DFT results

Within r²SCAN+D3(BJ), a two-dimensional structure of monoclinic Zr<sub>2</sub>SSe<sub>3</sub> (space group Cm, monoclinic) (2 layers) is found to have a mean electron effective mass of 0.45 electron masses.

monoclinic HfZrBr<sub>4</sub>Cl<sub>4</sub> (space group P2, monoclinic) was studied in PBE+D3(BJ) (remark: doubtful), where its mean electron effective mass equals 4.34 electron masses.

monoclinic Ge<sub>2</sub>SSe (space group P2<sub>1</sub>/m, monoclinic) was studied in rVV10 (remark: doubtful), where its mean electron effective mass equals 0.26 electron masses.

Cs3KBr4 (space group Im-3m) was studied in r2SCAN meta-GGA, where its mean electron effective mass equals 0.39 electron masses.